Relaxed structures from a DFT study of Cu on Ga's site at the As core of the Frank partial of vacancy type in GaAs (F-43m)

They can include metastable forms and reference structures, such as a clean host or a free molecule. Learned potentials proposed many of the starting structures, and made any amorphous part.

The defect in the dipole's cell (As308CuGa307), relaxed in r2SCAN:
616
Lattice="21.3215 -21.2769 -1.8854 20.0624 21.2769 1.9412 0 0 16.0337" pbc="T T T"
Ga 10.271 -3.575 -0.079
Ga 26.284 -11.036 0.042
As 26.289 -8.58 0.038
As 19.378 -8.498 0.05
Ga 21.701 -7.756 0.046
Ga 28.54 -7.624 0.024
As 33.067 -7.457 0.041
Ga 14.808 -7.384 0.043
Ga 7.868 -6.603 0.04
As 21.71 -5.309 0.041
As 28.515 -5.213 0.03
As 14.841 -4.945 0.028
Ga 24.011 -4.543 0.038
Ga 17.192 -4.34 0.041
As 7.906 -4.146 0.028
Ga 30.558 -3.888 0.043
Ga 3.36 -2.948 0.032
As 24.107 -2.108 0.034
Ga 29.55 -1.702 0.041
Ga 26.373 -1.227 0.023
As 3.514 -0.469 0.044
As 19.109 -18.346 0.094
Ga 21.499 -17.587 0.098
As 21.585 -15.121 0.077
Ga 23.943 -14.344 0.069
Ga 16.948 -14.101 0.075
As 23.968 -11.877 0.055
As 17 -11.633 0.062
Ga 19.347 -10.95 0.06
Ga 12.431 -10.398 0.071
As 12.443 -7.943 0.076
Ga 35.273 -6.265 0.06
As 35.28 -3.739 0.055
Ga 37.64 -2.855 0.06
As 17.261 -1.919 0.058
Ga 19.575 -1.176 0.051
As 37.711 -0.358 0.053
As 12.82 1.628 0.371
Ga 9.419 7.607 1.815
As 7.215 -0.613 1.939
As 14.092 7.662 1.945
As 9.515 10.055 1.89
Ga 11.679 11.335 1.926
As 22.84 -8.588 2.049
Ga 25.149 -7.766 2.044
As 8.96 -7.551 2.047
Ga 11.309 -6.942 2.047
As 25.152 -5.315 2.04
As 11.313 -4.457 2.031
Ga 20.609 -4.455 2.047
Ga 27.412 -4.391 2.031
As 31.892 -4.285 2.048
Ga 13.707 -4.06 2.012
As 4.513 -3.829 2.032
Ga 6.894 -3.087 2.034
As 20.694 -2.017 2.05
As 27.733 -1.96 2.034
As 13.68 -1.628 1.974
Ga 23.001 -1.247 2.043
Ga 16.085 -1.088 2.035
As 34.068 -0.311 2.044
Ga 4.871 0.278 2.03
Ga 31.88 0.991 2.032
As 22.999 1.18 2.046
Ga 25.308 1.955 2.035
As 4.96 2.804 2.022
As 32.16 3.475 2.024
Ga 7.345 3.631 2.005
Ga 34.545 4.03 2.025
As 25.309 4.362 2.03
Ga 27.654 4.932 2.024
Ga 20.861 5.311 2.039
As 7.331 6.212 1.968
As 34.653 6.518 2.012
As 27.729 7.365 2.009
As 20.857 7.748 2.004
Ga 30.108 7.87 2.009
Ga 23.172 8.489 2.004
Ga 16.343 8.588 1.979
As 30.126 10.327 1.998
As 23.194 10.93 1.988
As 16.308 11.027 1.963
Ga 25.535 11.618 1.991
Ga 18.615 11.869 1.974
As 25.568 14.061 1.979
As 18.638 14.322 1.962
Ga 20.98 15.108 1.971
As 21.047 17.565 1.963
As 22.682 -18.412 2.112
Ga 17.942 -17.494 2.097
As 25.118 -15.151 2.083
As 18.064 -15.013 2.08
Ga 20.426 -14.282 2.08
Ga 27.451 -14.275 2.066
As 20.479 -11.816 2.064
As 27.467 -11.778 2.062
As 13.548 -11.333 2.064
Ga 22.815 -11.048 2.059
Ga 15.898 -10.711 2.065
Ga 29.688 -10.643 2.054
As 15.92 -8.257 2.057
As 29.764 -8.175 2.052
Ga 18.269 -7.623 2.054
Ga 31.894 -6.796 2.056
As 18.295 -5.184 2.051
Ga 34.057 -2.941 2.054
Ga 38.957 0.449 2.054
As 16.286 1.301 2.09
Ga 18.552 2.098 2.061
As 18.577 4.526 2.067
Ga 13.988 5.278 2.181
As 11.539 4.843 2.596
As 12.653 1.674 3.188
As 10.824 6.958 3.691
Ga 12.9 8.302 3.928
As 12.891 10.725 3.94
As 12.447 -7.926 4.026
Ga 28.514 -7.59 4.043
As 21.713 -5.311 4.049
As 28.502 -5.19 4.043
As 14.824 -4.889 4.041
Ga 24.013 -4.544 4.045
As 7.897 -4.145 4.048
Ga 30.558 -3.887 4.049
Ga 3.355 -2.956 4.024
As 24.109 -2.11 4.048
As 17.236 -1.898 4.038
Ga 29.551 -1.701 4.024
Ga 19.555 -1.165 4.038
Ga 26.375 -1.23 4.046
Ga 12.634 -0.652 4.008
As 3.496 -0.475 3.998
Ga 1.165 0.389 4.003
As 30.539 0.497 4.04
Ga 35.363 0.51 4.04
As 26.407 1.151 4.048
Ga 14.99 2.14 3.959
As 35.62 3.044 4.034
Ga 3.755 3.643 4.003
As 28.742 4.12 4.047
Ga 31.13 4.481 4.04
As 31.214 6.94 4.018
Ga 33.578 7.483 4.018
As 24.279 7.628 4.009
As 17.445 7.785 4.001
Ga 26.62 8.286 3.992
Ga 19.744 8.593 4.008
As 26.648 10.719 3.989
As 19.753 11.038 3.984
Ga 29.022 11.267 3.998
Ga 15.133 11.777 3.966
Ga 22.081 11.804 3.989
As 15.149 14.25 3.953
As 22.124 14.257 3.977
Ga 24.478 14.984 3.982
Ga 17.468 15.13 3.964
As 17.503 17.597 3.954
Ga 19.875 18.399 3.961
As 19.973 20.875 3.951
As 19.11 -18.348 4.107
Ga 21.501 -17.59 4.115
As 21.581 -15.124 4.091
Ga 23.937 -14.348 4.087
Ga 16.946 -14.107 4.08
As 23.959 -11.88 4.069
As 17.001 -11.639 4.066
Ga 19.347 -10.952 4.067
Ga 26.269 -11.036 4.064
Ga 12.439 -10.383 4.051
As 26.279 -8.578 4.054
As 19.38 -8.501 4.056
Ga 21.702 -7.757 4.053
As 33.076 -7.482 4.059
Ga 14.803 -7.34 4.054
Ga 7.864 -6.614 4.054
Ga 35.275 -6.271 4.069
Ga 17.183 -4.319 4.051
As 35.281 -3.743 4.057
Ga 10.264 -3.614 4.143
Ga 37.639 -2.854 4.069
As 37.71 -0.358 4.057
Ga 8.152 0.075 4.104
As 19.571 1.266 4.092
Ga 21.872 2.023 4.051
As 8.475 2.608 4.052
As 15.19 4.518 4.111
As 21.929 4.456 4.054
Ga 24.235 5.199 4.053
Ga 17.456 5.357 4.056
Ga 10.887 3.174 4.228
As 10.318 -1.179 4.769
Ga 28.622 1.829 4.801
As 7.348 6.144 5.931
Ga 9.582 7.272 5.869
As 9.612 9.838 5.873
Ga 29.717 -10.685 5.981
As 15.919 -8.269 6.044
As 29.774 -8.205 6.017
As 18.289 -5.19 6.05
As 11.401 -4.648 6.048
Ga 20.602 -4.46 6.05
Ga 27.411 -4.381 6.048
Ga 13.719 -3.956 6.04
As 4.464 -3.852 6.04
As 20.66 -2.024 6.048
As 27.752 -1.953 6.045
As 13.811 -1.485 6.033
Ga 22.974 -1.258 6.046
Ga 16.176 -1.019 6.049
Ga 4.647 0.322 6.038
Ga 31.939 0.87 6.041
As 22.953 1.169 6.049
Ga 25.232 1.916 6.041
As 4.947 2.81 6.021
As 32.157 3.411 6.032
Ga 7.364 3.599 6.043
Ga 34.531 4.019 6.036
As 25.351 4.344 6.037
Ga 27.681 5.066 6.03
As 34.651 6.509 6.024
As 13.989 7.518 5.955
As 27.716 7.463 6.016
As 20.86 7.738 6.009
Ga 30.112 7.891 6.016
Ga 16.247 8.513 5.994
Ga 23.174 8.488 6.01
As 30.135 10.344 6.004
As 23.193 10.927 5.995
As 16.282 10.975 5.973
Ga 11.686 11.296 5.953
Ga 25.539 11.597 5.999
Ga 18.593 11.843 5.984
As 25.568 14.048 5.989
As 18.627 14.304 5.971
Ga 20.971 15.097 5.976
As 21.042 17.557 5.967
As 22.697 -18.412 6.128
Ga 17.939 -17.494 6.106
As 25.137 -15.155 6.091
As 18.06 -15.013 6.088
Ga 20.42 -14.281 6.089
Ga 27.492 -14.319 6.074
As 20.475 -11.816 6.073
As 27.486 -11.81 6.052
As 13.538 -11.312 6.068
Ga 22.809 -11.046 6.07
Ga 15.895 -10.719 6.063
As 22.838 -8.586 6.059
Ga 25.144 -7.759 6.054
As 8.974 -7.566 6.054
Ga 18.265 -7.626 6.057
Ga 11.357 -7.08 6.058
Ga 31.892 -6.797 6.053
As 25.152 -5.309 6.05
As 31.891 -4.282 6.054
Ga 6.832 -3.17 6.058
Ga 34.072 -2.958 6.061
As 6.905 -0.644 6.097
As 34.127 -0.343 6.052
Ga 38.959 0.447 6.065
As 16.016 1.386 6.086
Ga 18.366 2.118 6.06
As 18.504 4.541 6.087
Ga 13.893 5.069 6.086
Ga 20.811 5.298 6.054
As 12.122 3.376 6.29
As 10.36 -1.181 7.304
Ga 28.623 1.831 7.273
As 10.774 6.719 7.906
Ga 28.534 -7.619 8.03
Ga 14.807 -7.374 8.039
As 28.512 -5.21 8.04
As 14.835 -4.933 8.013
As 7.91 -4.168 8.045
Ga 10.272 -3.618 7.956
As 24.108 -2.109 8.045
Ga 26.372 -1.226 8.036
Ga 12.661 -0.573 8.046
Ga 8.3 0.17 7.978
Ga 1.155 0.39 8.044
As 30.538 0.498 8.04
As 26.41 1.154 8.032
As 19.561 1.262 8.028
Ga 21.864 2.019 8.046
As 35.619 3.04 8.041
Ga 3.78 3.642 8.03
As 28.742 4.125 8.016
As 21.924 4.452 8.048
Ga 31.131 4.482 8.02
Ga 24.231 5.195 8.021
As 31.215 6.941 8.018
Ga 33.575 7.497 8.021
As 24.273 7.624 8.019
As 17.441 7.78 7.998
Ga 12.833 8.169 7.969
Ga 26.615 8.279 8.037
Ga 19.739 8.584 8.003
As 12.881 10.636 7.956
As 26.642 10.711 8.014
As 19.748 11.029 7.99
Ga 29.015 11.256 8.008
Ga 15.111 11.746 7.972
Ga 22.075 11.794 7.996
As 15.142 14.232 7.962
As 22.111 14.246 7.984
Ga 24.462 14.96 7.987
Ga 17.463 15.123 7.971
As 17.503 17.594 7.962
Ga 19.878 18.399 7.969
As 19.989 20.877 7.962
As 19.108 -18.347 8.113
Ga 21.5 -17.587 8.123
As 21.582 -15.121 8.093
Ga 23.939 -14.344 8.089
Ga 16.946 -14.101 8.089
As 23.965 -11.878 8.07
As 16.999 -11.634 8.072
Ga 19.345 -10.951 8.074
Ga 26.281 -11.039 8.053
Ga 12.432 -10.399 8.084
As 26.286 -8.581 8.051
As 19.378 -8.5 8.062
As 12.445 -7.943 8.085
Ga 21.699 -7.756 8.061
As 33.073 -7.479 8.061
Ga 7.868 -6.636 8.057
Ga 35.273 -6.274 8.078
As 21.71 -5.31 8.053
Ga 24.009 -4.542 8.052
Ga 17.185 -4.325 8.05
Ga 30.557 -3.888 8.056
As 35.28 -3.746 8.073
Ga 3.354 -2.961 8.051
Ga 37.638 -2.858 8.078
As 17.237 -1.904 8.06
Ga 29.551 -1.701 8.056
Ga 19.555 -1.17 8.06
As 3.486 -0.476 8.07
As 37.706 -0.361 8.07
Ga 35.36 0.508 8.065
As 8.569 2.776 8.08
Ga 17.364 5.353 8.092
Ga 14.935 2.133 8.207
Ga 10.767 4.119 8.234
As 15.072 4.533 8.16
As 12.58 1.759 8.928
Ga 9.496 7.506 9.82
As 9.547 9.979 9.901
Ga 11.689 11.305 9.948
Ga 29.685 -10.639 10.028
As 29.761 -8.173 10.047
Ga 27.41 -4.388 10.042
Ga 13.721 -4.119 10.024
As 20.697 -2.019 10.048
As 27.731 -1.957 10.045
As 13.703 -1.716 10.002
Ga 31.879 0.991 10.049
As 23.002 1.179 10.044
Ga 25.31 1.954 10.044
As 32.16 3.475 10.04
Ga 34.545 4.029 10.041
As 25.309 4.361 10.042
Ga 27.654 4.931 10.039
Ga 20.822 5.306 10.049
As 7.364 6.169 9.981
As 34.653 6.517 10.027
As 27.729 7.364 10.024
As 14.09 7.641 9.983
As 20.844 7.743 10.019
Ga 30.108 7.868 10.024
Ga 23.162 8.483 10.02
Ga 16.335 8.576 10.003
As 30.127 10.324 10.013
As 23.189 10.924 10.004
As 16.306 11.017 9.983
Ga 25.531 11.609 10.008
Ga 18.612 11.863 9.991
As 25.564 14.054 9.995
As 18.636 14.317 9.979
Ga 20.978 15.102 9.988
As 21.042 17.561 9.98
As 22.692 -18.413 10.129
Ga 17.94 -17.493 10.113
As 25.119 -15.156 10.093
As 18.062 -15.011 10.096
Ga 20.424 -14.281 10.097
Ga 27.453 -14.287 10.068
As 20.477 -11.815 10.08
As 27.468 -11.786 10.061
As 13.548 -11.336 10.077
Ga 22.812 -11.047 10.074
Ga 15.899 -10.716 10.073
As 22.838 -8.587 10.064
As 15.922 -8.264 10.054
Ga 25.146 -7.765 10.056
As 8.958 -7.567 10.069
Ga 18.269 -7.625 10.064
Ga 11.307 -6.967 10.061
Ga 31.892 -6.796 10.062
As 25.15 -5.314 10.054
As 18.297 -5.187 10.053
As 11.318 -4.486 10.056
Ga 20.611 -4.456 10.057
As 31.89 -4.285 10.06
As 4.502 -3.84 10.053
Ga 6.894 -3.175 10.059
Ga 34.056 -2.942 10.069
Ga 23.003 -1.248 10.051
Ga 16.082 -1.087 10.057
As 7.167 -0.665 10.058
As 34.066 -0.311 10.062
Ga 4.81 0.297 10.051
Ga 38.948 0.449 10.072
As 16.261 1.307 10.059
Ga 18.529 2.096 10.057
As 4.991 2.804 10.054
Ga 7.408 3.592 10.097
As 18.527 4.524 10.067
Ga 13.959 5.254 10.217
As 11.56 4.713 10.761
As 12.778 1.457 11.442
As 10.829 6.881 11.757
As 12.448 -7.941 12.043
Ga 28.512 -7.587 12.042
As 14.846 -4.949 12.044
As 17.267 -1.916 12.033
Ga 29.549 -1.7 12.037
Ga 19.578 -1.174 12.044
As 3.491 -0.482 12.025
Ga 1.163 0.388 12.015
Ga 21.889 2.021 12.049
Ga 15.083 2.098 12.008
Ga 3.773 3.637 12.044
As 31.213 6.938 12.035
Ga 33.578 7.481 12.033
As 24.277 7.625 12.022
As 17.439 7.771 12.025
Ga 12.89 8.255 11.967
Ga 26.617 8.28 12.007
Ga 19.738 8.585 12.028
As 12.892 10.69 11.97
As 26.644 10.712 12.005
As 19.748 11.031 12.002
Ga 29.019 11.253 12.015
Ga 15.129 11.761 11.986
Ga 22.077 11.797 12.007
As 15.147 14.239 11.972
As 22.119 14.251 11.994
Ga 24.475 14.968 12.003
Ga 17.465 15.123 11.981
As 17.5 17.592 11.971
Ga 19.87 18.395 11.98
As 19.959 20.872 11.972
As 19.109 -18.346 12.121
Ga 21.5 -17.591 12.129
As 21.582 -15.124 12.104
Ga 23.939 -14.347 12.1
Ga 16.945 -14.105 12.097
As 23.959 -11.88 12.081
As 16.999 -11.636 12.081
Ga 19.346 -10.951 12.083
Ga 26.269 -11.036 12.066
Ga 12.437 -10.393 12.066
As 26.278 -8.577 12.063
As 19.379 -8.5 12.071
Ga 21.702 -7.757 12.069
As 33.072 -7.471 12.069
Ga 14.813 -7.384 12.065
Ga 7.858 -6.632 12.075
Ga 35.274 -6.268 12.083
As 21.712 -5.31 12.063
As 28.499 -5.188 12.052
Ga 24.014 -4.545 12.061
Ga 17.194 -4.337 12.058
As 7.89 -4.17 12.087
Ga 30.555 -3.885 12.059
As 35.279 -3.741 12.072
Ga 3.355 -2.963 12.053
Ga 37.638 -2.854 12.085
As 24.108 -2.111 12.061
Ga 26.375 -1.232 12.061
Ga 12.67 -0.866 12.067
As 37.708 -0.358 12.076
As 30.537 0.498 12.058
Ga 35.361 0.511 12.057
As 26.404 1.149 12.062
As 19.597 1.258 12.069
As 35.618 3.045 12.051
As 28.741 4.118 12.062
As 21.923 4.454 12.054
Ga 31.128 4.48 12.056
Ga 24.23 5.197 12.061
Ga 17.441 5.341 12.085
Ga 10.259 -3.657 12.164
Ga 8.199 0.054 12.224
As 8.563 2.571 12.153
As 15.175 4.483 12.152
Ga 11.045 2.928 12.41
As 10.344 -1.259 12.803
Ga 28.618 1.828 12.818
Ga 9.502 7.359 13.842
As 7.325 6.155 13.938
As 9.583 9.894 13.867
Ga 29.695 -10.649 13.986
As 29.767 -8.178 14.027
Ga 13.744 -4.07 14.05
As 13.902 -1.634 14.02
Ga 4.724 0.288 14.037
As 4.975 2.796 14.04
As 32.156 3.412 14.049
As 25.349 4.342 14.047
Ga 27.679 5.064 14.044
As 34.651 6.51 14.041
As 13.983 7.475 14.004
As 27.714 7.46 14.032
As 20.868 7.738 14.025
Ga 30.11 7.887 14.033
Ga 16.246 8.495 14.021
Ga 23.18 8.487 14.026
As 30.133 10.338 14.023
As 23.192 10.924 14.012
As 16.277 10.961 13.995
Ga 11.677 11.312 13.959
Ga 25.536 11.59 14.016
Ga 18.59 11.836 14.003
As 25.561 14.038 14.01
As 18.624 14.298 13.988
Ga 20.969 15.093 13.995
As 21.04 17.554 13.983
As 22.693 -18.413 14.136
Ga 17.939 -17.492 14.121
As 25.132 -15.158 14.102
As 18.061 -15.01 14.105
Ga 20.423 -14.28 14.105
Ga 27.477 -14.297 14.082
As 20.477 -11.814 14.09
As 27.476 -11.792 14.062
As 13.537 -11.313 14.088
Ga 22.812 -11.045 14.086
Ga 15.896 -10.725 14.087
As 22.839 -8.585 14.076
As 15.92 -8.277 14.073
Ga 25.148 -7.761 14.07
As 8.969 -7.57 14.078
Ga 18.266 -7.631 14.075
Ga 11.354 -7.096 14.075
Ga 31.888 -6.781 14.064
As 25.152 -5.311 14.068
As 18.292 -5.195 14.068
As 11.403 -4.676 14.074
Ga 20.606 -4.462 14.068
Ga 27.414 -4.387 14.066
As 31.888 -4.27 14.068
As 4.474 -3.849 14.061
Ga 6.832 -3.105 14.076
Ga 34.071 -2.953 14.077
As 20.668 -2.027 14.066
As 27.751 -1.958 14.064
Ga 22.981 -1.259 14.064
Ga 16.236 -1.07 14.061
As 34.127 -0.339 14.07
Ga 38.965 0.448 14.081
Ga 31.937 0.871 14.059
As 22.951 1.168 14.062
As 16.162 1.338 14.067
Ga 25.231 1.913 14.056
Ga 18.471 2.109 14.062
Ga 7.398 3.6 14.133
Ga 34.53 4.02 14.053
As 18.536 4.534 14.097
Ga 20.834 5.299 14.065
As 6.972 -0.621 14.206
Ga 13.998 5.019 14.21
As 12.048 3.464 14.716
As 10.268 -1.156 15.341
Ga 28.618 1.83 15.292
Ga 12.61 -0.812 15.903
As 10.664 6.902 15.888
Cu 8.359 0.222 16.008
Ga 3.776 3.633 16.031
As 28.739 4.125 16.032
Ga 31.129 4.482 16.038
Ga 24.242 5.195 16.037
As 31.213 6.941 16.036
Ga 33.574 7.497 16.039
As 24.277 7.624 16.036
As 17.464 7.79 16.018
Ga 12.818 8.199 15.984
Ga 19.76 8.594 16.02
As 12.868 10.658 15.966
As 26.641 10.709 16.032
As 19.755 11.036 16.008
Ga 29.012 11.255 16.027
Ga 15.108 11.752 15.987
Ga 22.08 11.799 16.013
As 15.14 14.237 15.977
As 22.113 14.249 16.002
Ga 24.463 14.969 16.007
Ga 17.462 15.124 15.988
As 17.503 17.595 15.977
Ga 19.88 18.399 15.987
As 19.995 20.877 15.98
Ga 1.182 0.387 16.055
As 30.535 0.498 16.058
Ga 35.364 0.51 16.082
As 26.404 1.153 16.052
As 19.588 1.256 16.065
Ga 21.884 2.018 16.073
As 8.598 2.789 16.134
As 35.62 3.042 16.058
As 21.939 4.452 16.064
Ga 17.462 5.37 16.121
Ga 26.617 8.279 16.054
Ga 15.185 2.114 16.159
As 15.201 4.515 16.229
Ga 10.476 4.46 16.341
